According to RPBE//r²SCAN+rVV10, the reaction N-H* + MgCp2 → N-Mg(C5H5)* + CpH (first ligand exchange) on β-Si$_{3}$N$_{4}$ (0001) surface with NH$_{2}$ and NH densities of 6.0 and 6.0 nm⁻², respectively (1.50 nm² slab cell) (remark: r2SCAN+rVV10 missed its lab check on barriers; a higher saddle may lie on the way; includes a rearrangement after desorption) has a maximum uphill energy along the full pathway through desorption, from any state to any later one of 1.93 eV.
According to PBE0-D3(BJ)//ωB97X-D3(BJ), the electron-induced heterolytic cleavage NiOCl → NiCl⁺ + O⁻ in the gas phase (remark: not checked against measurements) has a thermochemical threshold at 0 K of 11.19 eV.
According to DFT-HSE06, the oxygen-oxygen pair (O$_{i}$–O$_{i}$) in bixbyite In$_{2}$O$_{3}$ (Ia-3) (lowest formation energy configuration for each q) (remark: the supercell may bias an open shell's anisotropy; not checked against measurements) has a CTL (+1/0) referenced to the valence band edge, cell volume changed hydrostatically by -1.5% of 1.081 eV, a CTL (+1/0) referenced to the valence band edge, cell volume changed hydrostatically by +1.5% of 1.129 eV, a charge transition level ε(+1/0) relative to the VBM at -2% biaxial strain in the (001) plane, most favorable defect orientation of 1.014 eV, a charge transition level ε(+1/0) relative to the VBM at +2% biaxial strain in the (001) plane, most favorable defect orientation of 1.118 eV, a Fermi level above E$_{V}$ at which the stable charge state changes between +1 and 0, for the lowest-energy defect orientation at -1% strain under uniaxial stress along [110] of 1.103 eV and a Fermi level above E$_{V}$ at which the stable charge state changes between +1 and 0, for the lowest-energy defect orientation at +1% strain under uniaxial stress along [110] of 1.118 eV.
According to r²SCAN (VASP), Zn on Ga's site at the antiphase boundary on (110) in GaP (F-43m) (after sliding sideways from the ideal structure, charge -1) has a Bader charge of Zn at the site nearest the fault plane of 0.4 e, a distance from Zn on the site closest to the fault plane to its nearest P neighbor of 2.332 Å, an off-center displacement of Zn at the site closest to the fault plane of 0.07 Å, a Bader charge on Zn in the bulk-like region far from the fault of 0.6 e, a minimum Zn–P distance far from the fault plane of 2.346 Å and a Zn off-site displacement (far from the fault plane) of 0.00 Å.
At the RPBE level, a single W adatom on one layer of pseudomorphic W on Mo(110) (remark: not checked against measurements; the added element's arrangement is assumed) shows a lowest hopping diffusion barrier of 0.888 eV.
At the ωB97M-V/C-PCM//B3LYP-D4 level, the cleavage of the W–O bond by aqueous OH⁻ in the WO$_{2}$(OH)-OWO$_{2}$OH cluster model of WO$_{3}$ (4 more waters included explicitly, 1 mol dm⁻³ etchant, proceeds by hydrolysis) (remark: this method missed its lab check; includes the metal's uptake of water; the metal may hold too few waters; forms with a further bridge, which can be much lower, were left out) shows a complexation free energy at 25 °C (reactant complex minus separated reactants) of -168.1 kJ/mol, a Gibbs free energy of activation for W–O bond cleavage at 25 °C relative to the separated reactants of -110.8 kJ/mol and a ΔG of the product complex vs. separated reactants (25 °C) of -108.3 kJ/mol.
According to scalar-relativistic r²SCAN, an isolated neutral Cl–Sr atom pair (pair potential normalized to the Coulomb repulsion of the bare nuclei, lowest electronic state obtained) (remark: not checked against measurements) has a V(r)/[Z₁Z₂e²/(4πε₀r)] at a separation of 0.5 Å of 0.0665, a V(r)/[Z₁Z₂e²/(4πε₀r)] at a separation of 0.6 Å of 0.0456, a V(r)/[Z₁Z₂e²/(4πε₀r)] at a separation of 0.7 Å of 0.0333, a V(r)/[Z₁Z₂e²/(4πε₀r)] at a separation of 0.8 Å of 0.0251, a V(r)/[Z₁Z₂e²/(4πε₀r)] at a separation of 0.9 Å of 0.0188 and a V(r)/[Z₁Z₂e²/(4πε₀r)] at a separation of 1 Å of 0.0139.
According to optB88-vdW//r²SCAN+rVV10, the reaction [C2H3O2]* + MoF6 → F* + [C2H3O2]MoF5* at a full inhibitor layer of acetic acid (bound by AcOH → C2H3O2* + ½ H2; 5.6 per nm²), less one molecule per cell, on clean TiN (100) facet (lateral cell area: 1.78 nm²) (remark: not checked against measurements; other bonds change too) has a ΔE$_{rxn}$ (separated reactants → adsorbed products) of -1.72 eV.
At the DFT-r2SCAN level, interstitial hydrogen in Ta$_{2}$AlC (P6$_{3}$/mmc) (another low-energy site, H coordinated by 3 Ta, 3 Al and 1 C, 2.09 Å from the nearest ideal Ta lattice site) shows a d$_{min}$(H-Ta) of 2.07 Å, a d$_{min}$(H-Al) of 2.21 Å and a d$_{min}$(H-C) of 2.39 Å.
At the LDA on r²SCAN+rVV10 geometries level, F substituting for O at the 180° domain wall on (100) in tetragonal PbTiO$_{3}$ (pseudomorphic to SrTiO$_{3}$, q = +1, defect coordinates (0, 0.5, 0.5) referred to the non-polar parent structure, defect coverage of one per 65 Å² of wall) (remark: not checked against measurements; uncorrected for its images' field, which can attract the wall) shows a defect binding energy at the domain wall, where positive values favor binding of 0.082 eV and a magnitude of the defect energy difference between the two domains of 0.000 eV.
At the DFT (LDA) level, a monolayer of GeS isostructural with SnS (at +2% strain along the armchair axis with the other axis held, in a form with the polar displacement turned along the zigzag axis, on the polar form's lattice) (remark: not checked against measurements) shows an energy difference ΔE relative to the polar phase of 116.56 meV per 4-atom cell.
According to HSE06 ΔSCF on r²SCAN geometries, an O atom (neighbours Zn at 1.96 Å (which has 4 O), Zn at 2.03 Å (4 O), In at 2.08 Å (3 O), Zn at 2.22 Å (5 O); 3.09 Å from the defect) at an O vacancy holding one H (charge +1; as H on metal; the missing O was bonded to 1 In, 1 Ga and 1 Zn; nearest metals In at 2.0 Å, Zn at 2.0 Å, Ga at 3.4 Å, In at 3.6 Å and Zn at 4.1 Å) in low-density a-InGaZnO$_{4}$ (ρ = 4.75 g/cm³) (remark: not checked against measurements; a learned potential made the glass; without the cell's charged background, about 0.2 eV higher per unit of positive charge) has an O 1s core-level binding energy shift relative to the O average in the defect-free film of 0.28 eV.
According to RPBE//rev-vdW-DF2, the reaction Ru(acac)2(CO)2* → Ru(CH3C(O)CHC(CH2)O)(acac)(CO)2* + H* on Ru(0001) precovered with 13.2 Al per nm² (1.59 nm² cell, acac: acetylacetonate) (remark: the surface itself rearranges; the search may have missed a lower arrangement of the layer) has a transition-state energy referenced to the vapour-phase reactant of 1.35 eV.
According to r²SCAN molecular dynamics, one impact of a neutral 35 eV Ar atom on Si(100)-(2×1) surface with all dimers doubly occupied by F (one per dimer atom) (incident along the normal, on a line that passes 1.31 Å from Si 2.5 Å below the top and 0.63 Å from Si 3.9 Å below the top, slab at 0 K, depths below the host's highest atom, negative above it) (remark: one trajectory, not a mean) has a kinetic energy of the projectile at t = 31.4 fs of 32.29 eV, a kinetic energy of the projectile at t = 36.7 fs of 29.52 eV, a kinetic energy of the projectile at t = 59.6 fs of 6.92 eV, a kinetic energy of the projectile at t = 69.5 fs of 2.16 eV, a kinetic energy of the projectile at t = 237.8 fs of 0.98 eV and a kinetic energy of the projectile at t = 360.8 fs of 0.18 eV.
According to HSE06 on r²SCAN+rVV10 geometries, layered hexagonal GaN co-doped with 12.5 cat% Mg and 12.5 cat% Ti, held flat (0 GPa, Ga$_{36}$Mg$_{6}$Ti$_{6}$N$_{48}$ quasirandom supercell, single configuration) (remark: not checked against measurements) has a relative energy (wurtzite phase = 0) of 300.4 meV per formula unit.
At the ωB97M-V//ωB97X-D3(BJ) level, the gas-phase dissociation WO2(NMe2)⁺ → WO(NMe2)⁺ + O (remark: not checked against measurements; a ground state's spin is unsure; spin-contaminated) shows a fragmentation energy at 0 K of 6.39 eV.